DFT results

crystal & space group & case & theory & result \\
\hline
Ba2CeFeO6 & Fm-3m & - & r2SCAN+U & m(Ce) 0.04 μ_B; m(Fe) 3.63 μ_B \\
MgSbSe$_{2}$Br & C2/m & 121Sb Mössbauer spectrum & r2SCAN+rVV10 & antimony isomer shift referenced to InSb -6.10 mm/s; eQV_zz(Sb) 8.35 mm/s; V$_{zz}$ at the Sb nucleus -19.0 ×10²¹ V/m²; Sb-site field-gradient asymmetry parameter 0.04 \\
Y$_{3}$RhSn$_{2}$ intermetallic & Pnma & - & r²SCAN & Sn 5p orbital occupancy per atom 3.2; band center ε_5p − E$_{F}$ of occupied Sn states -2.11 eV \\
tantalum selenide Ta$_{2}$Se$_{3}$ & P2$_{1}$/m & - & r²SCAN & N(E$_{F}$) 0.38 per eV per atom \\
InHfSbO$_{6}$ & P$\bar{3}$1c & - & r²SCAN & bulk modulus divided by modulus of rigidity 2.17; P-wave velocity V$_{P}$ 6.00 km s⁻¹; transverse sound velocity 3.21 km s⁻¹; v$_{m}$ 3.58 km s⁻¹; Debye temperature θ$_{D}$ 461 K; lower limit of lattice thermal conductivity 1.3 W/(m K) \\
Ca$_{2}$ScPd$_{2}$ intermetallic & P4/mbm & - & r²SCAN & ε$_{1}$ at 633 nm -5.3; optical dielectric constant (imaginary part, 633 nm) 13 \\
strontium mercury protactinium chloride SrHgPaCl$_{6}$ & P$\bar{3}$1c & - & r2SCAN+rVV10 & average Bader volume per Sr atom 19.6 Å^3; average Bader volume per Hg atom 45.1 Å^3; average Bader volume per Pa atom 19.9 Å^3; average Bader volume per Cl atom 36.2 Å^3 \\
SrFe2AmO6 & Pmn21 & - & r2SCAN+U & calculated direct band gap 0.64 eV; calculated E$_{g}$^SOC 0.59 eV \\